First-principles data

* Si3Ge2Sn (space group Imm2): DFT (PBEsol) formation energy from the elements 0.08 eV/atom
* ε-gallium monoselenide, sheet, 1L: r²SCAN+rVV10 (remark: doubtful: it includes the strain energy of another functional's geometry) formation energy from the elements -0.62 eV/atom
* PbSnI4 (space group P2/m), sheet, 1L: PBEsol+D3 (remark: doubtful: it includes the strain energy of another functional's geometry) formation energy from the elements -0.81 eV/atom
* Na2Ba6BiSbO12 (space group R-3): MACE-MPA-0 (machine-learned potential) formation energy from the elements -2.31 eV/atom
* Hf2Zr2S4Te3Se, sheet: DFT (PBE) formation energy from the elements -1.26 eV/atom
* ScNi6C2TeS (space group Pm): DFT (PBE) (remark: doubtful: it includes the strain energy of another functional's geometry) formation energy from the elements -0.12 eV/atom
* Ga3AsP2 (space group Cc): AM05 (remark: doubtful: it includes the strain energy of another functional's geometry) formation energy from the elements -0.38 eV/atom
* Bi4SeS3I4 (space group Pm): DFT-LDA formation energy from the elements -0.60 eV/atom
* In4AlAsP3Sb (space group P1): DFT (PBEsol) formation energy from the elements -0.22 eV/atom
* InGaScAlO6 (space group Cm): MACE-MPA-0 (machine-learned potential) formation energy from the elements -2.64 eV/atom
* Ti2HfCN2 (space group Imm2): DFT (PBE) (remark: doubtful: it includes the strain energy of another functional's geometry) formation energy from the elements -1.62 eV/atom
* ScZnInO4 (space group R3m): r2SCAN meta-GGA (remark: doubtful: it includes the strain energy of another functional's geometry) formation energy from the elements -2.43 eV/atom
* PdPtS2 (space group P2/m): DFT (PBEsol) (remark: doubtful: it includes the strain energy of another functional's geometry) formation energy from the elements -0.42 eV/atom
* Pd2Pt2Br7Cl, sheet: r²SCAN+D3(BJ)-ATM+SOC (remark: doubtful: it includes the strain energy of another functional's geometry) formation energy from the elements -0.44 eV/atom
* BiAsSb2S6 (space group Cm): PET-OMat-S+D3(BJ) (machine-learned potential) formation energy from the elements -0.30 eV/atom
* Sn3Si5 (space group P-43m): DFT (PBEsol) formation energy from the elements 0.13 eV/atom
* SnGeSi18 (space group Cm): r2SCAN meta-GGA formation energy from the elements 0.05 eV/atom
* BaSrF2ClI (space group Pm): WC (remark: doubtful: it includes the strain energy of another functional's geometry) formation energy from the elements -3.12 eV/atom
* ScGe2SbS5 (space group P3m1): r2SCAN meta-GGA (remark: doubtful: it includes the strain energy of another functional's geometry) formation energy from the elements -0.72 eV/atom
* GaAlS3 (space group C2/m): PET-OMat-S+D3(BJ) (machine-learned potential) formation energy from the elements -0.97 eV/atom
* PbSnSe2 (space group R-3m): MACE-MPA-0 (machine-learned potential) formation energy from the elements -0.50 eV/atom
* Zn5S2Se2Te (space group I-4m2): SevenNet-l3i5+D3(BJ) (machine-learned potential) formation energy from the elements -0.68 eV/atom
* Ti3InO6 (space group R3): PBE+rVV10L (remark: doubtful: it includes the strain energy of another functional's geometry) formation energy from the elements -2.56 eV/atom
* CoPtNi (space group P3m1): SevenNet-l3i5 (machine-learned potential) formation energy from the elements 0.05 eV/atom
* Al3InO6 (space group Pc): DFT (PBEsol) (remark: doubtful: it includes the strain energy of another functional's geometry) formation energy from the elements -2.77 eV/atom
* D0a MoNi3: DFT-LDA formation energy from the elements -0.14 eV/atom
* K2Al2ZrO6 (space group R-3m): DFT (PBE) formation energy from the elements -2.58 eV/atom
* RhPt3 (space group Pm-3m): PET-OMat-S (machine-learned potential) formation energy from the elements -0.01 eV/atom
* ScAgGe (space group P-62m): r2SCAN meta-GGA formation energy from the elements -0.61 eV/atom
* zinc silicon nitride (ZnSiN2) (space group P3m1): r²SCAN+D3(BJ) formation energy from the elements -0.67 eV/atom
* TaNbSb2 (space group Imm2): DFT (PBE) (remark: doubtful: it includes the strain energy of another functional's geometry) formation energy from the elements 0.03 eV/atom
* TiV2MoO8 (space group P-1): RPBE (remark: doubtful: it includes the strain energy of another functional's geometry) formation energy from the elements -2.19 eV/atom